r²SCAN run on silicon carbide (F4̄3m), interstitial Si at the Si core of the Lomer edge dislocation, Burgers vector 1/2⟨110⟩, line along ⟨110⟩, glide plane (001), core structure: 5/7 ring, one defect per 12.3 Å of line (remark: an electronic state is unsure; the crystal between the cell's cores is strongly sheared) finished: core-centre distance of the minimum-energy site, charge +1 = 0.9 Å, excess Voronoi cell volume in the defect-free core at its preferred segregation site (charge state +1) = 18.5 %
r2SCAN with a full core hole run on a-Ga-Zn-O (cation ratio Ga:Zn = 1:5), O atom (neighbours Ga at 1.84 Å (which has 4 O), Ga at 1.88 Å (4 O), Ga at 1.97 Å (3 O); 3.52 Å from the defect) at an O vacancy (charge 0; the missing O was bonded to 1 Ga and 3 Zn; nearest metals Ga at 1.6 Å, Zn at 1.7 Å, Zn at 2.6 Å, Zn at 2.8 Å and Ga at 3.2 Å) (remark: such values missed their lab check; a learned potential made the glass) finished: O K-edge onset energy relative to that of the same atom in the defect-free cell = -0.05 eV, O K-edge absorption centroid shift relative to the same atom without the defect = -0.01 eV
r2SCAN+rVV10 run on (0001) surface of β-Si₃N₄ bearing 6.0 NH₂ and 6.0 NH per square nanometer, band of the Si-N stretch of NH2 bonded to Si (mixed with the motion of the slab's own bonds; the higher in wavenumber of 2 such; 2 modes per cell) at the reacting site before the step N-H* + N-Hf(NH2)3* → (N)2Hf(NH2)2* + NH3 (earlier: HfCl4 binds at N-H and loses Cl as HCl, then NH3 replaces the grafted group's Cl with NH2, releasing HCl (three times)), 1.5 nm² cell (remark: not checked against measurements; less sure, as it couples to atoms that were held) finished: IR intensity per cell with the field normal to the surface = 72 km/mol
r²SCAN run on a-Ga-Zn-O (cation ratio Ga:Zn = 1:1), Ga atom (bonded to 4 O; 3.60 Å from the defect) at interstitial H (charge -1; as a hydroxyl; nearest metals Zn at 2.4 Å, Zn at 2.5 Å, Ga at 2.6 Å, Ga at 2.8 Å and Zn at 3.0 Å) (remark: such values missed their lab check; a learned potential made the glass; metals trap two of the electrons; includes a lasting rearrangement of the glass) finished: ⁷¹Ga C_Q = -16.3 MHz, EFG asymmetry parameter η = 0.80
HSE06 ΔSCF on r2SCAN geometries run on bixbyite yttrium oxide, Zr(Y)-Ca(Y) pair, charge 0, on the Y site with 6 O at 2.28 Å and the Y site with 6 O at 2.25 to 2.33 Å, atom: Zr with 6 O at 2.06 to 2.23 Å, part of the defect (remark: such values missed their lab check, which had only other elements) finished: Zr 3d BE shift referenced to the zirconium-on-yttrium defect with charge +1 = -0.37 eV
r²SCAN run on a-In-Zn-O (cation ratio In:Zn = 5:1), In atom (neighbours O at 2.14, 2.19, 2.23, 2.27 and 2.50 Å; H at 1.79 Å; nearest metal In at 3.30 Å; 1.79 Å from the defect) at interstitial H (charge -1; as H on metal; nearest metals In at 1.8 Å, In at 2.2 Å, In at 2.8 Å, In at 3.0 Å and In at 3.3 Å) (remark: not checked against measurements; a learned potential made the glass; the structure isn't a minimum in HSE06; usually not the lowest form at this charge; without the cell's charged background, about 0.2 eV higher per unit of positive charge; with the core hole its sign may differ) finished: initial-state indium 1s core-electron binding energy minus its mean value in the film without defects = 0.14 eV, defect-induced initial-state shift in the In 1s binding energy of the same atom = -0.25 eV
r2SCAN+rVV10 run on hydroxylated (101) face of α-cristobalite SiO₂ with 4.9 OH nm⁻² present as single silanols, band of the O-H stretch of weakly hydrogen-bonded OH bonded to Si and Zn (one mode per cell) at the reacting site after the step Zn-O-H* + Hf(NMe2)4 → Zn-O-Hf(NMe2)3* + HNMe2 (earlier: ZnMe2 binds at O-H and loses Me as CH4, then H2O replaces the grafted group's Me with OH, releasing CH4), 1.6 nm² cell (remark: such values missed their lab check in r2SCAN+rVV10; the product may have lower forms) finished: harm. freq. = 3631 cm^-1, ω_harm (D in place of H) = 2645 cm^-1
ωB97M-V/SMD//B3LYP-D4 run on fourth transition state in the aqueous cleavage of the Si-O bond of Si(OH)F2-OSi(OH)3 (a cluster model of SiO2) by F⁻ with NH4⁺, 3 further explicit waters, etchant at 1 mol/L, its parts already together, associative path; at this point: Si-O breaks finished: Wiberg index of the scissile Si–O bond to the leaving group = 0.25, IAO-derived charge of the silicon center = 1.95 e, q_IAO(leaving O) = -0.86 e